First-principles data

At the transition-state theory on optB88-vdW//r²SCAN+rVV10 level, the reaction Ru(EtCp)2 → C14H17Ru* + H* (by C-H scission; Ru(EtCp)2 = bis(ethylcyclopentadienyl)ruthenium) at a full inhibitor layer of (dimethylamino)trimethylsilane (bound by SiMe3(NMe2) → SiC5H14N* + ½ H2; 2.0 per nm²) on bare W(110) (1.48 nm² cell, gas at 10 Pa) (remark: not checked against measurements; assumes that the H is carried off; the inhibitors move aside, over an unknown barrier; with estimated vibrations) shows a log10 of the net rate per site in s⁻¹, ignoring competing reactions (150 °C) of -8.6, a log10 of the net rate per site in s⁻¹, ignoring competing reactions (250 °C) of -7.3 and a log10 of the net rate per site in s⁻¹, ignoring competing reactions (350 °C) of -6.4.
According to transition-state theory on ωB97M-V//r²SCAN+rVV10, the reaction OH* + PhCOOH → C7H5O2* + H2O (PhCOOH = benzoic acid) on methylated a-SiO₂ slab modeling SiOCH, bearing 2.8 Si-CH₃ groups and 1.4 OH groups per nm² (at a gas pressure of 10 Pa, in a 1.45 nm² simulation cell) (remark: r2SCAN+rVV10 missed its lab check on sticking probabilities; one patch of a glass that a learned potential made; the slab may have a lower form) has a log10 of the net rate per site in s⁻¹, ignoring competing reactions (150 °C) of -3.7, a log10 of the net rate per site in s⁻¹, ignoring competing reactions (250 °C) of -3.3, a log10 of the net rate per site in s⁻¹, ignoring competing reactions (350 °C) of -3.0 and a log10 of the net rate per site in s⁻¹, ignoring competing reactions (450 °C) of -2.7.
At the transition-state theory on ωB97M-V//r²SCAN+rVV10 level, the reaction Ru(tmm)(CO)3 → Ru(tmm)(CO)2* + CO (Ru(tmm)(CO)3 = tricarbonyl(trimethylenemethane)ruthenium) at a full inhibitor layer of acetic acid (bound by AcOH + OH* → C2H3O2* + H2O; 6.7 per nm²) on amorphous HfO₂ with 6.7 OH/nm² (at a gas pressure of 10 Pa, in a 1.19 nm² simulation cell) (remark: not checked against measurements; a structure isn't fully relaxed; a surface atom is drawn up, over an unknown barrier; from a constrained structure, not a true saddle; one patch of a glass that a learned potential made; other bonds change too; the final products' energy is unknown; with estimated vibrations) shows a log10 of the net rate per site in s⁻¹, ignoring competing reactions (150 °C) of -49.8, a log10 of the net rate per site in s⁻¹, ignoring competing reactions (250 °C) of -40.4 and a log10 of the net rate per site in s⁻¹, ignoring competing reactions (350 °C) of -34.0.
According to transition-state theory on rev-vdW-DF2//r²SCAN+rVV10, the reaction [I]* + HfCp(NMe2)3 → NMe2* + [I]Hf(C5H5)(NMe2)2 (HfCp(NMe2)3 = (cyclopentadienyl)tris(dimethylamido)hafnium) at a full inhibitor layer of iodoethane (bound by EtI → C2H4* + I* + ½ H2; 2.5 per nm²) on bare Ru(0001) slab (at a gas pressure of 10 Pa, in a 1.57 nm² simulation cell) (remark: not checked against measurements; from a constrained structure, not a true saddle; the final products' energy is unknown; with estimated vibrations) has a log10 of the net rate per site in s⁻¹, ignoring competing reactions (150 °C) of -26.7, a log10 of the net rate per site in s⁻¹, ignoring competing reactions (250 °C) of -22.9 and a log10 of the net rate per site in s⁻¹, ignoring competing reactions (350 °C) of -20.3.
According to transition-state theory on r²SCAN+rVV10, the reaction OH* + EtOH → OEt* + H2O (EtOH = ethanol) on amorphous Al₂O₃ with 7.2 OH/nm² (at a gas pressure of 10 Pa, in a 1.11 nm² simulation cell) (remark: this method missed its lab check on sticking probabilities; one patch of a glass that a learned potential made; the slab has a lower form) has a log10 of the net rate per site in s⁻¹, ignoring competing reactions (150 °C) of 2.2, a log10 of the net rate per site in s⁻¹, ignoring competing reactions (250 °C) of 1.9, a log10 of the net rate per site in s⁻¹, ignoring competing reactions (350 °C) of 1.6 and a log10 of the net rate per site in s⁻¹, ignoring competing reactions (450 °C) of 1.4.
At the transition-state theory on r²SCAN+rVV10 level, the reaction Ru(C6H6)(chd) → Ru(C6H6)* + chd (Ru(C6H6)(chd) = (benzene)(1,3-cyclohexadiene)ruthenium) at a full inhibitor layer of acetylacetone (enol) (bound by Hacac + NH2* → C5H7O2* + NH3; 3.4 per nm²) on amorphous Si₃N₄, surface groups: 4.3 NH₂/nm² + 4.3 NH/nm² (at a gas pressure of 10 Pa, in a 1.16 nm² simulation cell) (remark: not checked against measurements; a structure isn't fully relaxed; from a constrained structure, not a true saddle; its edge-sharing tetrahedra may be unusually reactive; one patch of a glass that a learned potential made; other bonds change too; the final products' energy is unknown; the slab has a lower form; with estimated vibrations) shows a log10 of the net rate per site in s⁻¹, ignoring competing reactions (150 °C) of -80.0, a log10 of the net rate per site in s⁻¹, ignoring competing reactions (250 °C) of -64.9 and a log10 of the net rate per site in s⁻¹, ignoring competing reactions (350 °C) of -54.6.
At the transition-state theory on rev-vdW-DF2//r²SCAN+rVV10 level, the reaction [C2H6N]* + Mo(C6H6)2 → [C2H6N]Mo(C6H6)* + C6H6 at a full inhibitor layer of bis(dimethylamino)dimethylsilane (bound by SiMe2(NMe2)2 → SiC4H12N* + C2H6N*; 1.1 per nm²), less one molecule per cell, on clean (100) surface of TiN (at a gas pressure of 10 Pa, in a 1.78 nm² simulation cell) (remark: not checked against measurements; a structure isn't fully relaxed; from a constrained structure, not a true saddle; its electronic state is in doubt; with estimated vibrations) shows a log10 of the net rate per site in s⁻¹, ignoring competing reactions (150 °C) of -18.3, a log10 of the net rate per site in s⁻¹, ignoring competing reactions (250 °C) of -14.8 and a log10 of the net rate per site in s⁻¹, ignoring competing reactions (350 °C) of -12.4.
At the transition-state theory on rev-vdW-DF2//r²SCAN+rVV10 level, the reaction MoO2Cl2 → MoO2Cl* + Cl* at a full inhibitor layer of acetic acid (bound by AcOH → C2H3O2* + ½ H2; 6.7 per nm²) on bare Cu(111) (1.48 nm² cell, gas at 10 Pa) (remark: not checked against measurements; from a constrained structure, not a true saddle; the inhibitors move aside, over an unknown barrier; the product can fall back, so it assumes a further step that takes 1 s; the top may be a constrained point on the way into the layer; with estimated vibrations) shows a log10 of the net rate per site in s⁻¹, ignoring competing reactions (250 °C) of -7.9, a log10 of the net rate per site in s⁻¹, ignoring competing reactions (400 °C) of -9.0 and a log10 of the net rate per site in s⁻¹, ignoring competing reactions (550 °C) of -9.6.
According to transition-state theory on optB88-vdW//r²SCAN+rVV10, the reaction O-H* + Hf(NMe2)4 → O-Hf(NMe2)3* + HNMe2 (Hf(NMe2)4 = tetrakis(dimethylamido)hafnium) at a full inhibitor layer of butanal (bound by butanal + H* → C4H9O*; 3.0 per nm²) on hydroxylated m-ZrO₂(1̄11), bridging OH coverage 4.5 nm⁻² (at a gas pressure of 10 Pa, in a 1.33 nm² simulation cell) (remark: not checked against measurements; an unconfirmed saddle; the separated products may be too high; with estimated vibrations) has a log10 of the net rate per site in s⁻¹, ignoring competing reactions (150 °C) of -9.2, a log10 of the net rate per site in s⁻¹, ignoring competing reactions (250 °C) of -8.9 and a log10 of the net rate per site in s⁻¹, ignoring competing reactions (350 °C) of -8.6.
At the transition-state theory on ωB97M-V//r²SCAN+rVV10 level, the reaction Hf(NMe2)4 → HfC8H24N4(H2)* (in which the surface's O-H bond parts, with what it took from the surface in brackets; Hf(NMe2)4 = tetrakis(dimethylamido)hafnium) on amorphous Ta₂O₅ with 4.7 OH/nm² (at a gas pressure of 10 Pa, in a 1.27 nm² simulation cell) (remark: r2SCAN+rVV10 missed its lab check on sticking probabilities; no saddle was found; one patch of a glass that a learned potential made; the product can fall back, so it assumes a further step that takes 1 s; the slab has a lower form) shows a log10 of the net rate per site in s⁻¹, ignoring competing reactions (150 °C) of 4.1, a log10 of the net rate per site in s⁻¹, ignoring competing reactions (250 °C) of 4.1, a log10 of the net rate per site in s⁻¹, ignoring competing reactions (350 °C) of 3.8 and a log10 of the net rate per site in s⁻¹, ignoring competing reactions (450 °C) of 0.9.
At the transition-state theory on rev-vdW-DF2//r²SCAN+rVV10 level, the reaction Cl* + BuSH → SBu* + HCl (BuSH = butanethiol) on Cl-capped silicon (100)-(2×1) surface, one Cl on each atom of the dimers (at a gas pressure of 10 Pa, in a 1.18 nm² simulation cell) (remark: this method missed its lab check on sticking probabilities; the saddle covers only part of the step) shows a log10 of the net rate per site in s⁻¹, ignoring competing reactions (150 °C) of -6.1, a log10 of the net rate per site in s⁻¹, ignoring competing reactions (250 °C) of -5.2, a log10 of the net rate per site in s⁻¹, ignoring competing reactions (350 °C) of -4.6 and a log10 of the net rate per site in s⁻¹, ignoring competing reactions (450 °C) of -4.1.